Calculated properties

formula & system & functional & shortest Co-Ir distance [Å] & Bader charge of the Co solute [e] & expansion normal to the boundary, relative to the clean one [Å] & magnetic moment of the Co solute [μB] \\
\hline
Co at the Σ11 (113)[1-10] STGB in fcc Ir & taking the place of iridium atoms, 2.72 solute atoms per square nanometre & r²SCAN & 2.52 & 0.59 & -0.05 & 1.94 \\